Q: What does r2SCAN give for HfCu$_{4}$In (F$\bar{4}$3m)?
A: The real part of the dielectric function at 633 nm is -17 and the ε$_{2}$ at 633 nm is 40.

Q: What does r2SCAN give for VMnFeGe (F-43m)?
A: The real part of the dielectric function at 633 nm is 33 and the ε$_{2}$ at 633 nm is 63.

Task: estimate the r2SCAN result for LiPdF$_{6}$ (R$\bar{3}$).
Answer: real part of the dielectric function at 633 nm 2.2 and ε$_{2}$ at 633 nm 1.6

Q: What does r2SCAN give for Y$_{3}$Zn$_{2}$In$_{9}$ (Immm)?
A: The real part of the dielectric function at 633 nm is -8.1 and the ε$_{2}$ at 633 nm is 30.

Q: What does r2SCAN give for MgPd$_{4}$Ag$_{4}$ (I4/mmm)?
A: The real part of the dielectric function at 633 nm is -6.1 and the ε$_{2}$ at 633 nm is 13.

Task: estimate the r2SCAN result for YAl$_{2}$Sn$_{2}$ (Cmcm).
Answer: real part of the dielectric function at 633 nm -19 and ε$_{2}$ at 633 nm 28

Q: What does r2SCAN give for CaLaCuGe3 (Fmmm)?
A: The real part of the dielectric function at 633 nm is 6.6 and the ε$_{2}$ at 633 nm is 19.

Q: What does r2SCAN give for Mg$_{2}$Cu$_{3}$ (Cmce)?
A: The real part of the dielectric function at 633 nm is -19 and the ε$_{2}$ at 633 nm is 8.0.

Task: estimate the r2SCAN result for Ca$_{2}$Rh$_{3}$CuAs$_{4}$ (P$\bar{4}$m2).
Answer: real part of the dielectric function at 633 nm -5.5 and ε$_{2}$ at 633 nm 8.9

Q: What does r2SCAN give for Al$_{2}$Au$_{2}$Dy (No. 129)?
A: The real part of the dielectric function at 633 nm is -6.1 and the ε$_{2}$ at 633 nm is 11.

Q: What does r2SCAN give for Mg6Ag5Ga (Cmmm)?
A: The real part of the dielectric function at 633 nm is -26 and the ε$_{2}$ at 633 nm is 19.

Task: estimate the r2SCAN result for Y$_{3}$NiPd$_{2}$In$_{3}$ (P$\bar{6}$2m).
Answer: real part of the dielectric function at 633 nm 3.6 and ε$_{2}$ at 633 nm 17

Task: estimate the r2SCAN result for Y3Mg3Ir2Zn (P-62m).
Answer: real part of the dielectric function at 633 nm -7.6 and ε$_{2}$ at 633 nm 20

Task: estimate the r2SCAN result for Y4ScSe5 (I4/m).
Answer: real part of the dielectric function at 633 nm -5.1 and ε$_{2}$ at 633 nm 2.5

Q: What does r2SCAN give for Sc$_{2}$PdCu (Fm$\bar{3}$m)?
A: The real part of the dielectric function at 633 nm is -4.5 and the ε$_{2}$ at 633 nm is 5.6.

Task: estimate the r²SCAN+rVV10 result for AuTe2Cl (Cmcm).
Answer: real part of the dielectric function at 633 nm 10 and ε$_{2}$ at 633 nm 16

Task: estimate the r2SCAN result for Zr4BiAs2P (P-6m2).
Answer: real part of the dielectric function at 633 nm -2.1 and ε$_{2}$ at 633 nm 19

Q: What does r2SCAN give for Y$_{2}$ScMg (P4/mmm)?
A: The real part of the dielectric function at 633 nm is 0.25 and the ε$_{2}$ at 633 nm is 14.

Q: What does r2SCAN give for SrFe2C2 (I4/mmm)?
A: The real part of the dielectric function at 633 nm is 0.47 and the ε$_{2}$ at 633 nm is 14.

Task: estimate the r2SCAN result for ZnRh$_{3}$O$_{6}$ (Cmmm).
Answer: real part of the dielectric function at 633 nm 3.1 and ε$_{2}$ at 633 nm 2.9

Task: estimate the r2SCAN result for Ca$_{2}$Rh$_{4}$PtSb$_{3}$ (P$\bar{4}$m2).
Answer: real part of the dielectric function at 633 nm -5.3 and ε$_{2}$ at 633 nm 15

Q: What does r2SCAN give for ordered Hf$_{0.5}$Zr$_{0.5}$Cu$_{3}$ (Pmm2)?
A: The real part of the dielectric function at 633 nm is 1.9 and the ε$_{2}$ at 633 nm is 16.

Q: What does r2SCAN give for LaPtAl (Pnma)?
A: The real part of the dielectric function at 633 nm is -0.83 and the ε$_{2}$ at 633 nm is 16.

Q: What does r2SCAN give for NiRu$_{5}$Al$_{6}$ (Immm)?
A: The real part of the dielectric function at 633 nm is 0.59 and the ε$_{2}$ at 633 nm is 9.1.

Task: estimate the r2SCAN result for Mg$_{2}$Ag$_{2}$Au$_{3}$ (C2/m).
Answer: real part of the dielectric function at 633 nm -17 and ε$_{2}$ at 633 nm 7.5

Q: What does r2SCAN give for Y$_{2}$Ni$_{4}$Al$_{3}$ (Cmce)?
A: The real part of the dielectric function at 633 nm is -4.2 and the ε$_{2}$ at 633 nm is 20.

Task: estimate the r2SCAN result for Y$_{3}$Pd$_{8}$Ag (R3m).
Answer: real part of the dielectric function at 633 nm 1.8 and ε$_{2}$ at 633 nm 22

Task: estimate the r2SCAN result for Y$_{2}$AuGa$_{8}$ (P4/mmm).
Answer: real part of the dielectric function at 633 nm -7.9 and ε$_{2}$ at 633 nm 31

Q: What does r2SCAN give for Ca$_{8}$Pd$_{3}$Au$_{2}$ (Cmmm)?
A: The real part of the dielectric function at 633 nm is -11 and the ε$_{2}$ at 633 nm is 10.

Task: estimate the r2SCAN result for A15 Ti$_{3}$Ir.
Answer: real part of the dielectric function at 633 nm -6.6 and ε$_{2}$ at 633 nm 33

Q: What does r2SCAN give for CrPt6Ga (P4/mmm)?
A: The real part of the dielectric function at 633 nm is -2.2 and the ε$_{2}$ at 633 nm is 29.

Q: What does r2SCAN give for YZr$_{5}$ (Cm)?
A: The real part of the dielectric function at 633 nm is -3.3 and the ε$_{2}$ at 633 nm is 29.